DFT results

| Crystal | Space group | System | Functional | Remark | Formation energy [eV/atom] |
|---|---|---|---|---|---|
| HfTaSi | P-62m | - | PBEsol | - | -0.65 |
| Sc2Si4O11 | No. 2 | - | SCAN | doubtful: it includes the strain energy of another functional's geometry | -3.21 |
| BiMnFr | No. 129 | - | PBEsol | - | 0.02 |
| Ni7Ge | Fm-3m | - | PBEsol | - | -0.14 |
| Mo4Nb2V | No. 160 | - | r2SCAN | - | 0.31 |
| InZn2Sb2 | No. 139 | - | r2SCAN | - | 0.03 |
| δ-ULu6O12 | - | - | r2SCAN | - | -3.85 |
| BiSb3S3Te3 | No. 6 | - | HSE06+D3(BJ) | doubtful: it includes the strain energy of another functional's geometry | -0.20 |
| TiSb2O6F2 | No. 164 | - | r²SCAN+D3(BJ) | - | -1.96 |
| CoNi3Cu4 | P4mm | - | PBEsol | - | 0.04 |
| tetragonal CuSrO2 | - | - | RPA@r²SCAN | - | -1.92 |
| Al2GaCo3 | No. 139 | ordered I4/mmm structure with 67% unlike-atom pairs | N12 | - | -0.65 |
| Ge7SiC4 | No. 156 | - | SCAN+rVV10 | - | 0.59 |
| Bi2Zr3Sb | No. 63 | - | PET-OMAD-S (machine-learned potential) | - | -0.59 |
| ZnPb2Ge2O7 | No. 113 | - | MACE-MPA-0 (machine-learned potential) | - | -1.66 |
| Bi2STe2 | Cm | - | r2SCAN | doubtful: it includes the strain energy of another functional's geometry | -0.23 |
| V6GaN | R-3 | - | LDA | doubtful: it includes the strain energy of another functional's geometry | -0.51 |
| AlIn4Ca5 | No. 123 | - | LDA | doubtful: it includes the strain energy of another functional's geometry | -0.47 |
| Zn4PbTe5 | No. 166 | - | PET-OMAD-S (machine-learned potential) | - | -0.20 |
| Ti4C2AsSe | No. 187 | - | r2SCAN | - | -1.15 |
| ZnPd4La | No. 216 | - | SCAN | doubtful: it includes the strain energy of another functional's geometry | -0.63 |
| Ag2MgGeSe4 | No. 121 | - | r2SCAN | - | -0.53 |
| Al5AgCo4 | No. 123 | - | rev-vdW-DF2 | doubtful: it includes the strain energy of another functional's geometry | -0.51 |
| Mn3Ti2Sc | No. 123 | - | PBEsol | - | -0.13 |